Crystal & Space group & Method & Result \\
\hline
C20H6F10N2 & P-1 & r2SCAN+rVV10 & electron density-of-states effective mass 2.4 m0; effective DOS N$_c$ (T = 300 K) 9.6e+19 cm^-3; spacing of the two lowest CBs 0.86 eV; hole effective mass m$_h$* 5.1 m0; m*$_{DOS}$,h 6.9 m0; effective density of states for holes at room temperature 4.5e+20 cm^-3 \\
C13H11F6N4P & P21/m & r2SCAN+rVV10 & electron density-of-states effective mass 18 m0; effective DOS N$_c$ (T = 300 K) 1.9e+21 cm^-3; spacing of the two lowest CBs 0.00 eV; hole effective mass m$_h$* 3.2 m0; m*$_{DOS}$,h 5.7 m0; effective density of states for holes at room temperature 3.4e+20 cm^-3 \\
Cs1 Mn1 O8 Ru2 & P$\bar{1}$, no. 2 & r²SCAN & electron density-of-states effective mass 5.4 m0; effective DOS N$_c$ (T = 300 K) 3.2e+20 cm^-3; gap to the next-higher conduction band in the same spin channel 0.09 eV; hole effective mass m$_h$* 2.3 m0; m*$_{DOS}$,h 3.8 m0; effective density of states for holes at room temperature 1.8e+20 cm^-3 \\
Ca3SeO6 & R-3 & r²SCAN & electron density-of-states effective mass 0.79 m0; effective DOS N$_c$ (T = 300 K) 1.8e+19 cm^-3; spacing of the two lowest CBs 0.49 eV; hole effective mass m$_h$* 4.4 m0; m*$_{DOS}$,h 10 m0; effective density of states for holes at room temperature 8.2e+20 cm^-3 \\
Na3RhF6 & P21/c & r²SCAN & electron density-of-states effective mass 14 m0; effective DOS N$_c$ (T = 300 K) 1.3e+21 cm^-3; spacing of the two lowest CBs 0.00 eV; hole effective mass m$_h$* 30 m0; m*$_{DOS}$,h 20 m0; effective density of states for holes at room temperature 2.3e+21 cm^-3 \\
Cs2Sn3Sb2S10 & P21/c & r2SCAN+rVV10 & electron density-of-states effective mass 3.4 m0; effective DOS N$_c$ (T = 300 K) 1.6e+20 cm^-3; spacing of the two lowest CBs 0.00 eV; hole effective mass m$_h$* 7.5 m0; m*$_{DOS}$,h 8.6 m0; effective density of states for holes at room temperature 6.3e+20 cm^-3 \\
Ca1 O7 Si2 Ti1 & C2, no. 5 & r²SCAN & electron density-of-states effective mass 12 m0; effective DOS N$_c$ (T = 300 K) 1e+21 cm^-3; spacing of the two lowest CBs 0.10 eV; hole effective mass m$_h$* 3.1 m0; m*$_{DOS}$,h 3.6 m0; effective density of states for holes at room temperature 1.7e+20 cm^-3 \\
Ca1 Cl6 Rb1 Ru1 & P312, no. 149 & r2SCAN+rVV10 & electron density-of-states effective mass 14 m0; effective DOS N$_c$ (T = 300 K) 1.3e+21 cm^-3; gap to the next-higher conduction band in the same spin channel 1.27 eV; hole effective mass m$_h$* 20 m0; m*$_{DOS}$,h 16 m0; effective density of states for holes at room temperature 1.5e+21 cm^-3 \\
F11 Pd2 Y1 & I4/mcm, no. 140 & r²SCAN & electron density-of-states effective mass 1.5 m0; effective DOS N$_c$ (T = 300 K) 4.7e+19 cm^-3; spacing of the two lowest CBs 0.00 eV; hole effective mass m$_h$* 3.8 m0; m*$_{DOS}$,h 4.4 m0; effective density of states for holes at room temperature 2.3e+20 cm^-3 \\
Ca2 P2 Se6 & P2$_1$/c, no. 14 & r²SCAN & electron density-of-states effective mass 2.4 m0; effective DOS N$_c$ (T = 300 K) 9.4e+19 cm^-3; spacing of the two lowest CBs 0.00 eV; hole effective mass m$_h$* 1.8 m0; m*$_{DOS}$,h 4.1 m0; effective density of states for holes at room temperature 2.1e+20 cm^-3 \\
C18H26N4O10S2 & P-1 & r2SCAN+rVV10 & electron density-of-states effective mass 4.9 m0; effective DOS N$_c$ (T = 300 K) 2.7e+20 cm^-3; spacing of the two lowest CBs 0.27 eV; hole effective mass m$_h$* 10 m0; m*$_{DOS}$,h 9.1 m0; effective density of states for holes at room temperature 6.8e+20 cm^-3 \\
hexagonal Ti2I3Br3 & P-62m & r2SCAN+U+rVV10 & electron density-of-states effective mass 9.1 m0; effective DOS N$_c$ (T = 300 K) 6.9e+20 cm^-3; gap to the next-higher conduction band in the same spin channel 0.00 eV; hole effective mass m$_h$* 2.8 m0; m*$_{DOS}$,h 5.8 m0; effective density of states for holes at room temperature 3.5e+20 cm^-3 \\